First-principles data

r2SCAN run on 4H-SiC, H interstitial complexed with the O interstitial, 4H polytype, charge +1, Cs symmetry, local vibrational mode: the 3rd highest of 7, mainly a stretch of C-O finished: share of the mode's kinetic energy (on a C 1.09 Å from the defect's H) = 0.57, share of the mode's kinetic energy (on the defect's O) = 0.40, angle of the motion from the c axis (for the defect's O) = 67 degrees
r2SCAN run on β-Si3N4, Mg-for-Si substitution complexed with a Ti-for-Si substitution, charge -2, C1 symmetry, local vibrational mode: the 3rd highest of 4, mostly of atoms other than the defect's Mg (remark: may lie within the host's longitudinal optical band) finished: share of the mode's kinetic energy (on an N 1.95 Å from the defect's Mg, the higher in share of 2 such) = 0.29, share of the mode's kinetic energy (on an N 1.95 Å from the defect's Mg, the lower in share of 2 such) = 0.27, share of the mode's kinetic energy (on a nearby Si) = 0.05
r2SCAN run on sinoite (Si2N2O), N-on-O antisite complexed with the H interstitial, charge 0, Cs symmetry, local vibrational mode: the highest of 2, mainly a stretch of N-H finished: share of the mode's kinetic energy (on the defect's H) = 0.94, share of the mode's kinetic energy (on the defect's N) = 0.07
r2SCAN run on monoclinic HfO2, H interstitial complexed with the H interstitial, charge 0, C1 symmetry, local vibrational mode: the 4th highest of 4, mainly a rattling of the whole H2 molecule finished: share of the mode's kinetic energy (on the other of the defect's two H) = 0.57, share of the mode's kinetic energy (on one of the defect's two H) = 0.37
r2SCAN run on low quartz (SiO2), N-for-O substitution complexed with a P-for-Si substitution, charge 0, C1 symmetry, local vibrational mode: the highest of 3, shared by the defect's P and N finished: share of the mode's kinetic energy (on the defect's N) = 0.76, share of the mode's kinetic energy (on the defect's P) = 0.17, share of the mode's kinetic energy (on a Si 1.65 Å from the defect's N) = 0.03, angle of the motion from the c axis (for the defect's N) = 50 degrees
r2SCAN run on MgO, B-for-Mg substitution complexed with a Na-for-Mg substitution, charge 0, Cs symmetry, local vibrational mode: the 3rd highest of 4, mostly of atoms other than the defect's B and Na finished: share of the mode's kinetic energy (on an O 1.43 Å from the defect's B) = 0.34, share of the mode's kinetic energy (on an O 1.40 Å from the defect's B, the higher in share of 2 such) = 0.30, share of the mode's kinetic energy (on an O 1.40 Å from the defect's B, the lower in share of 2 such) = 0.30, share of the mode's kinetic energy (on the defect's B) = 0.04
r2SCAN run on zinc-blende GaP (F-43m), interstitial P, charge +1, Cs symmetry, local vibrational mode: the 4th highest of 6 found about its light atoms, mainly a stretch of Ga-P (remark: further local modes may be missing; may lie within the host's longitudinal optical band) finished: share of the mode's kinetic energy (on the defect's P) = 0.33, share of the mode's kinetic energy (on a Ga 2.21 Å from the defect's P) = 0.17, share of the mode's kinetic energy (on a nearby P) = 0.14, angle of the motion from a ⟨111⟩ direction (for the defect's P) = 25 degrees
r2SCAN run on wurtzite ZnO (P63mc), Li on Zn's site next to N on O's site, charge -1, C3v symmetry, local vibrational mode: the 4th highest of 4, in a phonon gap finished: share of the mode's kinetic energy (on the defect's Li) = 0.79, share of the mode's kinetic energy (on a nearby Zn, the higher in share of 2 such) = 0.04, share of the mode's kinetic energy (on a nearby Zn, the lower in share of 2 such) = 0.04, angle of the motion from the c axis (for the defect's Li) = 2 degrees
r2SCAN run on 2H-MoS2, N-for-S substitution complexed with a Ta-for-Mo substitution, 2H polytype, at the measured lattice, charge 0, Cs symmetry, local vibrational mode: the 4th highest of 4, mostly of atoms other than the defect's N, in a phonon gap finished: share of the mode's kinetic energy (on a Mo 2.00 Å from the defect's N) = 0.19, share of the mode's kinetic energy (on a Mo 1.99 Å from the defect's N) = 0.18, share of the mode's kinetic energy (on a nearby Mo, the highest in share of 3 such) = 0.08, share of the mode's kinetic energy (on a nearby S) = 0.07, share of the mode's kinetic energy (on a nearby Mo, the 2nd highest in share of 3 such) = 0.06, share of the mode's kinetic energy (on a nearby Mo, the 3rd highest in share of 3 such) = 0.06
r2SCAN run on GaN, Cd-for-Ga substitution complexed with the H interstitial, charge 0, Cs symmetry, local vibrational mode: the 3rd highest of 4, a bend or wag of H across its bond to N finished: share of the mode's kinetic energy (on the defect's H) = 0.96, angle of the motion from the c axis (for the defect's H) = 86 degrees
r2SCAN run on beta-Ga2O3 (C2/m), In on Ga's site next to interstitial H, charge +1, at a 6-fold site of Ga, C1 symmetry, local vibrational mode: the 3rd highest of 3, a bend or wag of H across its bond to O (remark: may lie within the host's longitudinal optical band) finished: share of the mode's kinetic energy (on the defect's H) = 0.79, share of the mode's kinetic energy (on an O 1.00 Å from the defect's H) = 0.11
r2SCAN run on corundum (Al2O3), missing O atom complexed with the H interstitial, charge +1, C2 symmetry, local vibrational mode: the 2nd highest of 3 (remark: the H fills the vacancy) finished: share of the mode's kinetic energy (on the defect's H) = 0.93, angle of the motion from the c axis (for the defect's H) = 90 degrees